DFT results

rearranged form of amorphous Al2O3 with F, then modified (O replaced by 2 F: 5.4 per nm²), recoil ejection of AlF from the surface, kick along the outward normal to the group AlF as a whole with ligands that it shared with its neighbours, which has 1 Al-O, 3 Al-F and 1 F-Al bonds to the surface and whose Al lies 2.14 Å below the highest atom, 1.11 nm² cell at 0 K | r2SCAN molecular dynamics (remark: not checked against measurements; a learned potential made the glass) | estimated residual outward kinetic energy of AlF$_{3}$ after escape, for a recoil energy of 13.33 eV 0.45 eV | estimated residual outward kinetic energy of AlF$_{3}$ after escape, for a recoil energy of 14.06 eV 0.99 eV | estimated residual outward kinetic energy of AlF$_{3}$ after escape, for a recoil energy of 15.73 eV 2.36 eV | estimated residual outward kinetic energy of AlF$_{3}$ after escape, for a recoil energy of 19.62 eV 4.89 eV